Simulation summary

We ran r2SCAN+rVV10 on a surface O atom (bonded to 2 Al, and to Ta of the adsorbate; 0.3 Å above the adsorbate-free surface's top heavy atom) beside reacted Ta(NMe2)5 (split into C8H24N4Ta (on Al and O) and C2H6N (on Al)) on bare α-Al₂O₃ (0001) substrate (0.73 nm⁻² coverage) (remark: other products may be lower) and found that its d_min(O–Al) is 1.79 Å, its max. O-Al bond distance is 1.89 Å and its bond length between surface O and adsorbate Ta is 2.10 Å.